Cu(100) (clean surface), surface Cu atom (bonded to 8 Cu, and to Cl and Si of the adsorbate; 0.1 Å above the adsorbate-free surface's top heavy atom; one of 2 alike) beside reacted SiHCl3 (split into Cl2HSi (on Cu) and Cl (on Cu)), coverage 0.99 per nm²
functional: RPBE ΔSCF on r2SCAN+rVV10 geometries
remark: its lab check passed, but had no case like this; other products may be lower
core-level Cu 2p3/2 binding energy (from the Fermi level, calibrated to one measured line): 932.65 eV
core-level Cu 2p3/2 binding-energy shift (relative to the substrate's own line): -0.16 eV

pristine Cu$_2$O (111) facet, surface Cu atom (bonded to 2 O, and to Cl of the adsorbate; level with the adsorbate-free surface's top heavy atom) beside reacted Si2Cl6 (split into Cl4Si2 (on Cu and O) and 2 × Cl (on Cu)), coverage 0.81 per nm²
functional: PBEsol ΔSCF on r2SCAN+rVV10 geometries
remark: its lab check passed, but had no case like this; another termination may be more stable; the surface is metastable, as it has a lower form; its calibration, in a metal, may not carry over; other products may be lower; less sure, as electrons probably drifted into a level that the hole pulls down; less sure for a transition metal in a compound
core-level Cu 2p3/2 binding energy (from the vacuum level of the adsorbate-free surface, calibrated to one measured line): 937.17 eV